First-principles data

Within LDA, orthorhombic NiCu6 [Fmmm] is found to have a density of states within about 0.2 eV of the Fermi energy of 0.423 states/eV per atom.

Within SCAN, tetragonal Y2Co3RuGe4 [P-4m2] (remark: doubtful) is found to have a density of states within about 0.2 eV of the Fermi energy of 0.451 states/eV per atom.

cubic MoFeCoGe [F-43m] was studied in r2SCAN+rVV10, where its density of states within about 0.2 eV of the Fermi energy equals 0.606 states/eV per atom, its average Fermi velocity equals 2.944 10⁵ m/s, its spin polarization around the Fermi energy equals 88.17 % and its largest local spin magnetic moment μ_spin equals 1.401 μB.

tetragonal VAu [P4/mmm] (-1.5% uniaxial strain along [001]) was studied in r2SCAN (remark: doubtful), where its density of states within about 0.2 eV of the Fermi energy equals 1.247 states/eV per atom and its uniaxial tensile stress (negative in compression) equals -0.754 GPa.

Within LDA, hexagonal TaCo3B2 [P6/mmm] is found to have a density of states within about 0.2 eV of the Fermi energy of 0.482 states/eV per atom.

WAs [Pnma] (+3% biaxial strain in the (001) plane, other dimensions held) was studied in HSE06, where its density of states within about 0.2 eV of the Fermi energy equals 0.301 states/eV per atom, its energy difference ΔE with respect to the unstrained lattice equals 32.73 meV/atom and its avg. in-plane stress (+ = tension) equals 9.870 GPa.

CrVAl [I4mm] was studied in PBEsol, where its density of states within about 0.2 eV of the Fermi energy equals 0.677 states/eV per atom and its average Fermi velocity equals 2.755 10⁵ m/s.

Within r2SCAN, cubic barium vanadium sulfide [Pm-3m] (at 2 GPa) is found to have a density of states within about 0.2 eV of the Fermi energy of 0.655 states/eV per atom and a spin polarization around the Fermi energy of 86.26 %.

Within r2SCAN, orthorhombic Ru5Si3 [Cmmm] is found to have a density of states within about 0.2 eV of the Fermi energy of 0.592 states/eV per atom, a spin polarization around the Fermi energy of -36.08 % and a largest local spin magnetic moment μ_spin of 1.005 μB.

Hf2ZrVN4 [Pmmm] was studied in r2SCAN, where its density of states within about 0.2 eV of the Fermi energy equals 0.265 states/eV per atom, its spin polarization around the Fermi energy equals -6.94 % and its largest local spin magnetic moment μ_spin equals 1.952 μB.

Within LDA, monoclinic CoAg3Cu4 [P2/m] is found to have a density of states within about 0.2 eV of the Fermi energy of 0.608 states/eV per atom, a spin polarization around the Fermi energy of -51.61 % and a largest local spin magnetic moment μ_spin of 1.472 μB.

tetragonal RhNi2Cu2Al5 [P4mm] was studied in HSE06, where its density of states within about 0.2 eV of the Fermi energy equals 0.233 states/eV per atom.

Within r2SCAN, orthorhombic MoCu [Pmma] (on the lattice of MoIr) is found to have a density of states within about 0.2 eV of the Fermi energy of 0.711 states/eV per atom and an average Fermi velocity of 3.971 10⁵ m/s.

rhombohedral Sc5SeP4 [R-3m] was studied in r2SCAN+rVV10, where its density of states within about 0.2 eV of the Fermi energy equals 0.213 states/eV per atom.

trigonal BAl3N2P2 [P3m1] was studied in vdW-DF-cx, where its density of states within about 0.2 eV of the Fermi energy equals 0.141 states/eV per atom.

B2 yttrium phosphide was studied in rMS-RPBEl, where its density of states within about 0.2 eV of the Fermi energy equals 0.368 states/eV per atom.

Within rMGGAC, tetragonal TeO2Br2 [P4/mmm] is found to have a density of states within about 0.2 eV of the Fermi energy of 0.434 states/eV per atom.

rhombohedral Cr3Mo3Ge2 [R32] was studied in r2SCAN, where its density of states within about 0.2 eV of the Fermi energy equals 0.643 states/eV per atom.

Within MS0, orthorhombic La2OsRhSi4 [Amm2] is found to have a density of states within about 0.2 eV of the Fermi energy of 0.396 states/eV per atom.

Within LDA, trigonal NiCuAl4 [P3m1] is found to have a density of states within about 0.2 eV of the Fermi energy of 0.347 states/eV per atom.

Within PBEsol, TaHgCu [P4/nmm] is found to have a density of states within about 0.2 eV of the Fermi energy of 0.566 states/eV per atom.

Within WC, Cu2GeS3 [Imm2] is found to have a density of states within about 0.2 eV of the Fermi energy of 0.087 states/eV per atom.

Within LDA, orthorhombic Ti3NbW2Ag2 [Pmm2] (at 3 GPa) is found to have a density of states within about 0.2 eV of the Fermi energy of 0.978 states/eV per atom.

Within LDA, Sr2LiAuIn4 [Amm2] is found to have a density of states within about 0.2 eV of the Fermi energy of 0.457 states/eV per atom.

Ti2TaV3C4 [P-3m1] was studied in AM05, where its density of states within about 0.2 eV of the Fermi energy equals 0.574 states/eV per atom, its spin polarization around the Fermi energy equals 9.55 % and its largest local spin magnetic moment μ_spin equals 0.652 μB.

rhombohedral Ge4Si3C [R3m] (+3% biaxial strain in the (11-20) plane) was studied in LAK, where its density of states within about 0.2 eV of the Fermi energy equals 0.050 states/eV per atom.

trigonal Co2Pt7 [P-31m] was studied in LDA (VWN), where its density of states within about 0.2 eV of the Fermi energy equals 1.190 states/eV per atom, its spin polarization around the Fermi energy equals -36.63 % and its largest local spin magnetic moment μ_spin equals 1.990 μB.

orthorhombic Ag4Co [Ibam] (+1.5% uniaxial strain along [100], other dimensions held) was studied in MS1, where its density of states within about 0.2 eV of the Fermi energy equals 0.365 states/eV per atom, its spin polarization around the Fermi energy equals -21.85 % and its largest local spin magnetic moment μ_spin equals 2.010 μB.

Within r2SCAN+D3(BJ), rhombohedral LuYAsSb [R3m] (on the lattice of LaYAsSb) is found to have a density of states within about 0.2 eV of the Fermi energy of 0.093 states/eV per atom.

orthorhombic VMnIrRh [Pmmm] was studied in r2SCAN+rVV10 (remark: doubtful), where its density of states within about 0.2 eV of the Fermi energy equals 0.918 states/eV per atom, its average Fermi velocity equals 3.615 10⁵ m/s, its spin polarization around the Fermi energy equals -32.53 %, its largest local spin magnetic moment μ_spin equals 3.354 μB and its orbital part of the moment on the most strongly magnetic element equals 0.027 μB.

Within PBEsol, Mo2In2C [P63/mmc] (+1% biaxial strain in the (0001) plane) is found to have a density of states within about 0.2 eV of the Fermi energy of 0.524 states/eV per atom, an energy difference ΔE with respect to the unstrained lattice of 2.708 meV/atom and an avg. in-plane stress (+ = tension) of 2.748 GPa.

Within r2SCAN, tetragonal Y5NiTe4 [I4/m] is found to have a density of states within about 0.2 eV of the Fermi energy of 0.767 states/eV per atom.